{"compound": "CdTe", "system": "chlorine–indium complex (Cl_{Te}–In_{Cd}), defect charge 0, point group C3v", "method": "HSE06 at r2SCAN's lattice", "mean distance from Cl to 3 Cd neighbours (for the defect's Cl, 64-site cell, one k-point) [Å]": 2.765}
{"compound": "pristine MgO(100)", "system": "C atom (in CH3; bonded to 3 H, and to Mg of the surface) of the adsorbed product of the step AlMe3 → AlMe2* + Me*, adsorption density 0.71 nm⁻²", "method": "HSE06 ΔSCF on r2SCAN+rVV10 geometries", "remark": "its lab check passed, but had no case like this; the product may have lower forms", "core-level C 1s binding energy (from the vacuum level of the adsorbate-free surface, calibrated to one measured line) [eV]": 285.84}
{"compound": "reaction of H3PO4 with SiF3–OSiH3 (model compound for SiO2) that cleaves the Si–O linkage in aqueous solution", "system": "no further explicit waters, etchant at 1 mol/L, associative path", "method": "ωB97M-V/SMD//B3LYP-D4", "remark": "this method missed its lab check; the change with temperature is unreliable", "Gibbs energy barrier at 80 °C (largest rise from the reactants or any minimum reached first) [kJ/mol]": 65.6, "log10 of the Eyring rate per bond in s⁻¹ (80 °C, 1 mol/L of etchant)": 3.2, "Gibbs energy barrier at 160 °C (largest rise from the reactants or any minimum reached first) [kJ/mol]": 79.3, "log10 of the Eyring rate per bond in s⁻¹ (160 °C, 1 mol/L of etchant)": 3.4}
{"compound": "GaP", "system": "nitrogen–oxygen complex (N_{P}–O_{P}), charge -1, C1 symmetry, local vibrational mode: the 5th highest of 5", "method": "r2SCAN", "remark": "the cell may be too small; may lie within the host's longitudinal optical band", "share of the mode's kinetic energy (on the defect's O)": 0.69, "share of the mode's kinetic energy (on the defect's N)": 0.04, "share of the mode's kinetic energy (on a Ga 1.95 Å from the defect's O)": 0.02, "share of the mode's kinetic energy (on a Ga 2.04 Å from the defect's O)": 0.02, "angle of the motion from a ⟨100⟩ direction (for the defect's O) [degrees]": 14}
{"compound": "amorphous phase of In-Ga-Zn-O with 2:3:1 cation stoichiometry", "system": "O atom (bonded to 2 In and 2 Ga; 3.07 Å from the defect) at interstitial H (charge +1; as a hydroxyl; nearest metals Ga at 2.5 Å, In at 2.6 Å, Ga at 2.7 Å, In at 2.9 Å and Ga at 2.9 Å)", "method": "r2SCAN", "remark": "such values missed their lab check; a learned potential made the glass", "quadrupole coupling C_Q of ¹⁷O [MHz]": 3.68, "field-gradient asymmetry η": 0.87}
{"compound": "the aqueous cleavage of the Ta-O bond of TaO(OH)2-OTaO(OH)2 (a cluster model of Ta2O5) by HF2⁻", "system": "2 further explicit waters, etchant at 1 mol/L, a path on which the metal first binds the new group", "method": "ωB97M-V/C-PCM//B3LYP-D4", "remark": "this method missed its lab check; the change with temperature is unreliable; the metal has fewer neighbors than in many solids, so may react far more easily than its film; the metal may hold too few waters; ωB97M-V's barriers on metals are below measured ones; forms with a further bridge, which can be much lower, were left out", "log10 of the Eyring rate per bond in s⁻¹ (80 °C, 1 mol/L of etchant)": -0.4}
{"compound": "non-crystalline In2O3", "system": "O atom (of a hydroxyl; neighbours In at 2.22 Å (which has 5 O), In at 2.30 Å (6 O), In at 2.38 Å (6 O); H at 0.980 Å; 0.98 Å from the defect) at interstitial H (charge +1; as a hydroxyl; nearest metals In at 2.4 Å, In at 2.6 Å, In at 2.7 Å, In at 2.9 Å and In at 3.0 Å), broadened by 1 eV, energy scale aligned to the experimental peak of ZnO", "method": "LAK with a full core hole on r2SCAN geometries", "remark": "such values missed their lab check; a learned potential made the glass", "onset of the O K-edge absorption (where the cross-section reaches 0.25 Mb) [eV]": 533.08, "centroid of the O K-edge absorption (over 528 to 548 eV) [eV]": 539.18, "peak energy of the O K-edge absorption (1st of 2 peaks) [eV]": 535.7, "peak energy of the O K-edge absorption (2nd of 2 peaks) [eV]": 546.4}
{"compound": "film of HfO2 on nitrided-SiO2/Si(001)", "system": "Si dangling bond (backed by two Si and one O) with added F (charge 0; 0.2 Å into the amorphous SiO2 from the Si/SiO2 interface at the channel's lower face; nearest its centre are F at 0.8 Å, Si at 0.8 Å and O at 2.0 Å) in a stack", "method": "PBEsol on HSE06 geometries", "remark": "atoms' shifts narrowly missed their lab check; one small model of the interface", "initial-state O 1s binding-energy shift caused by the defect (one atom 4.4 Å from the defect's centre) [eV]": -0.02, "initial-state O 1s binding-energy shift caused by the defect (one atom 4.6 Å from the defect's centre) [eV]": -0.04}
{"compound": "amorphous phase of In-Ga-Zn-O with 1:4:1 cation stoichiometry", "system": "Ga atom (neighbours O at 1.88, 1.90, 1.94 and 2.34 Å; nearest metal Zn at 2.84 Å; 1.65 Å from the defect) with the most spin in its sphere at an O vacancy (charge +1; the missing O was bonded to 2 Ga and 1 Zn; nearest metals Ga at 1.7 Å, Zn at 1.7 Å, Ga at 2.9 Å, Ga at 3.1 Å and Ga at 3.3 Å)", "method": "LAK on r2SCAN geometries", "remark": "not checked against measurements; a learned potential made the glass; the isotropic part lacks core polarization; this form is never the stable one in HSE06", "isotropic ⁶⁹Ga hyperfine coupling [MHz]": 2459, "principal ⁶⁹Ga hyperfine value (smallest in size) [MHz]": 2395, "principal ⁶⁹Ga hyperfine value (middle in size) [MHz]": 2399, "principal ⁶⁹Ga hyperfine value (largest in size) [MHz]": 2582}
{"compound": "a shorted capacitor of polar (Pca21) ZrO2 (001) between Ti-ended TiN(111) electrodes", "system": "8 cation planes thick, rock-salt TiN strained to fit the film, abrupt single-domain model, polarization counted from cubic fluorite, with 1/2 O added for each outermost cation at its top interface, polarized away from the top interface", "method": "PBEsol with a finer k-mesh on r2SCAN+rVV10 geometries", "remark": "not checked against measurements; includes any change in the interface's reconstruction", "energy change from the stoichiometric interface (relative to O2 at 0 K, uncorrected) [eV per O added]": -5.34}
{"compound": "N-containing (110) twin boundary of NiSi (structure type MnP, N in interstitial positions)", "system": "areal solute density 1.47 atoms/nm²", "method": "r2SCAN + Landauer transport", "remark": "this method missed its lab check on pure metals' clean boundaries; may not be converged", "specific resistance added to the clean boundary's [fΩ m²]": 0.6, "specific resistance [fΩ m²]": 1.77, "mean electron reflection probability [%]": 51.7, "Landauer conductance per area [×10¹⁵ S/m²]": 0.2923}
{"compound": "(101)-oriented alpha-cristobalite SiO2 with 4.9 Q3 Si-OH surface sites per nm²", "system": "band of the antisymmetric Hf-Cl stretch of Cl bonded to Hf (mixed with the torsion of OH bonded to Si; one mode per cell) at the reacting site before the step O-HfCl3* + H2 → O-HfHCl2* + HCl (earlier: HfCl4 binds at O-H and loses Cl as HCl), cell covering 1.6 square nanometres", "method": "PBEsol", "mean length of the stretching bonds [Å]": 2.368}
{"compound": "amorphous phase of In-Ga-Zn-O with 1:3:6 cation stoichiometry", "system": "Zn atom (bonded to 4 O; 2.99 Å from the defect) at an O vacancy with one H 2.9 Å away (charge -1; as H on metal; the missing O was bonded to 1 Ga and 3 Zn; the metals nearest to the vacant site are Zn at 1.7 Å, Ga at 1.7 Å, Zn at 1.7 Å, Zn at 2.6 Å and Zn at 2.9 Å)", "method": "r2SCAN", "remark": "not checked against measurements; a learned potential made the glass; metals trap two of the electrons, and in HSE06 such forms are almost never as stable as charge +1; without the cell's charged background, about 0.2 eV higher per unit of positive charge; with the core hole its sign may differ", "initial-state Zn 1s binding-energy shift (relative to its element's mean in the defect-free film) [eV]": 0.13, "initial-state Zn 1s binding-energy shift (relative to the same atom without the defect) [eV]": 0.07}
{"compound": "perovskite BaTiO3 with 2 Ba replaced by Y and 2 Ti by Al in a supercell of 8 formula units", "system": "Cm (No. 8), single SQS cell at zero stress, a ≤ b ≤ c in the pseudocubic setting", "method": "r2SCAN+rVV10", "remark": "not checked against measurements", "lattice constant a [Å]": 3.908, "lattice constant b [Å]": 3.908, "lattice constant c [Å]": 3.984, "volume per formula unit [Å³]": 60.85, "mean bond angle at the anions that join octahedra [degrees]": 172.3, "largest deviation of a cell angle from 90° [degrees]": 0.3}
{"compound": "Al on Ti's site in amorphous Ti35Al15N50", "system": "mean over sites", "method": "RPBE on r2SCAN geometries", "remark": "not checked against measurements; a learned potential made the glass; sites were chosen for an easy hop of the host's atom", "binding energy to a neighbouring Ti vacancy (positive if they attract) [eV]": -0.05, "activation energy of the vacancy hop relative to Ti's own (barrier difference less binding) [eV]": -0.26}
{"compound": "Sr-W co-doped m-HfO2 (P21/c), 3.12 cat% Sr and 3.12 cat% W", "system": "cell and ions relaxed to zero stress, single Hf30SrWO64 SQS cell", "method": "HSE06", "remark": "not checked against measurements", "mean optical permittivity": 4.30}